Computed values

When an ordered monolayer of the phosphonic acid C18H39O3P (R-PO(OH)2 → RPO3* + H2, R = octadecyl) on clean Mo(110) (3.58 molecules per nm², 1 per cell) is calculated with r2SCAN+rVV10 on rev-vdW-DF2 geometries (remark: not checked against measurements), the monolayer formation energy per molecule from the uncoated substrate and the vapor (negative values favorable) is -4.99 eV and the bare-surface work function Φ0 is 4.76 eV.